Calculated properties

With PBE0-D3(BJ)//ωB97X-D3(BJ), we obtain for the gas-phase dissociative ionization e⁻ + SiH3(OtBu) → SiH3 + OtBu⁺ (rearranged) + 2 e⁻ (remark: not checked against measurements) a thermochemical threshold at 0 K of 10.38 eV. Calculations on the gas-phase dissociative electron attachment e⁻ + ScCl2(OEt) → ScCl2 + OEt⁻ with B2GP-PLYP-D3(BJ)//ωB97X-D3(BJ) (remark: not checked against measurements) yield a thermochemical threshold at 0 K of 3.70 eV.